Computed values

Q: What does PET-OMAD-S (machine-learned potential) give for the (100) surface plane of tetragonal TaSi₂C₃ (I4̄m2, No. 119) (7.9-Å-thick slab)?
A: The surface energy is 2.07 J/m2.

Q: What does r²SCAN+D3(BJ)-ATM give for a sheet of Ac2SiBr2 (P-3m1) (3 layers)?
A: The calculated band gap is 0.68 eV.

Task: estimate the HLE16 result for the (100) surface plane of orthorhombic ordered Mg₀.₅Zn₀.₅Te (Pnma, No. 62) (11.2-Å-thick slab).
Answer: electron affinity 4.76 eV

Task: estimate the DFT (PBEsol) result for monoclinic NpLi₂Na₂O₅ (Cm, No. 8).
Answer: shortest distance between two atoms 1.976 Å

Task: estimate the DFT-LDA result for the (100) surface of Na2ZnPH (P21/m) (17.9 Å film) (remark: doubtful: it includes the strain energy of another functional's geometry).
Answer: surface energy 0.40 J/m2

Q: What does EV93 give for Ti_Ir⁰ in orthorhombic IrTiO₄ (Pmn2₁, No. 31) (48 atoms per supercell)?
A: The density of states within about 0.4 eV of the Fermi level is 0.280 states/eV per atom.

Q: What does HSE06+D3(BJ) give for Na_Hf (13-fold site) in tetragonal Hf₃Te₂ (I4/mmm, No. 139) (1/15 substitution)?
A: The substitution energy is 1.77 eV.

Q: What does SOGGA give for Hf_Ti (site 2 of 3) in trigonal Al₂TaTi₃C₂ (P3m1, No. 156) (1/12 substitution)?
A: The density of states within about 0.4 eV of the Fermi level is 0.381 states/eV per atom.

Q: What does DFT (PBEsol) give for monoclinic SnIn₂Cu₄Sb (Pm, No. 6)?
A: The volume is 17.6 Å³/atom.

Task: estimate the hybrid DFT (HSE06) result for Hg_Ga (site 3 of 4) in monoclinic Al₃Ga₄N₅P₂ (Cm, No. 8) (1/8 substitution) (remark: doubtful).
Answer: net spin moment of the cell 0.000 μB and largest spin moment on one atom 0.103 μB

Q: What does DFT (PBEsol) give for Sb_Hf (next to 6 S) in a sheet of TiHf₂S₅Se (doped with 16.7% antimony) (remark: doubtful)?
A: The net spin moment of the cell is 0.479 μB and the largest spin moment on one atom is 0.053 μB.

Q: What does DFT (r2SCAN) give for Hg substituting for Al (site 2 of 2) in D022 NbAl3 (I4/mmm) (1 in 27)?
A: The density of states within about 0.4 eV of the Fermi level is 0.209 states/eV per atom.

Task: estimate the DFT (PBEsol) result for the (101̄0) surface plane of hexagonal SnPd₂ (P6̄2m, No. 189) (12.8-Å-thick slab).
Answer: density of states within about 0.2 eV of the Fermi level 0.329 states/eV per atom

Q: What does HISS give for a neutral C interstitial in Y6Rh5Ga (C2/m) (24-atom cell)?
A: The density of states within about 0.4 eV of the Fermi level is 0.374 states/eV per atom.

Q: What does MS0 give for the (110) surface plane of tetragonal RuWTi₂ (P4/mmm, No. 123) (6.5-Å-thick slab) (remark: doubtful: it includes the strain energy of another functional's geometry)?
A: The surface energy is 2.96 J/m2.

Q: What does DFT (r2SCAN) give for Co3Pt (I4/mmm)?
A: The lattice constant a is 3.674 Å and the lattice constant c is 14.44 Å.

Task: estimate the hybrid DFT (HSE06) result for a neutral Bi-on-Ge antisite in Y6Ge2BiTe3 (C2/m) (36-atom cell).
Answer: density of states within about 0.4 eV of the Fermi level 0.233 states/eV per atom

Q: What does DFT (PBEsol) give for Cu4Zn3 (C2/m)?
A: The density of states within about 0.4 eV of the Fermi level is 0.270 states/eV per atom.

Q: What does DFT (r2SCAN) give for Al substituting for Si in Ba3Ga3Si2NbO14 (P321) (1 in 4)?
A: The substitution energy is 3.04 eV.

Q: What does SevenNet-l3i5 (machine-learned potential) give for v_P⁰ in monoclinic AuAgK₄P₂ (C2/m, No. 12) (32-atom supercell, elemental reference states)?
A: The formation energy is 1.86 eV.

Task: estimate the EV93 result for the (010) surface of LuSeO3Cl (Pnma) (10.2 Å film).
Answer: electron affinity 2.34 eV

Task: estimate the r²SCAN+SOC result for Br_S (site 6 of 7) in monoclinic ordered W₀.₇₅Mo₀.₂₅S₁.₇₅Se₀.₂₅ (Pm, No. 6) (1/28 substitution) (remark: doubtful: it includes the strain energy of another functional's geometry).
Answer: substitution energy 2.15 eV

Task: estimate the PET-OMat-S (machine-learned potential) result for Zr4Ru3PtGe4 (Pm).
Answer: bulk modulus 164 GPa

Q: What does DFT (r2SCAN) give for the (101) surface plane of tetragonal VCs₂Cl₄Br₂ (I4/mmm, No. 139) (11.9-Å-thick slab)?
A: The electron affinity is 5.36 eV.